compound & case & theory & largest F–W–O bond angle [deg] \\
\hline
gaseous WF5(OEt)⁻ & doublet, anion of: ethoxopentafluorotungsten & ωB97X-D3(BJ) & 174 \\